First-principles data

crystal & space group & functional & rms displacement of Ga along the a axis at 298 K [Å] & root-mean-square displacement of gallium atoms along b at 298 K [Å] & rms displacement of Ga along c at 298 K [Å] & rms displacement of B along the a axis at 298 K [Å] & root-mean-square displacement of boron atoms along b at 298 K [Å] & rms displacement of B along c at 298 K [Å] \\
\hline
GaBF$_{4}$ & Pnma & r²SCAN & 0.204 & 0.224 & 0.239 & 0.186 & 0.167 & 0.177 \\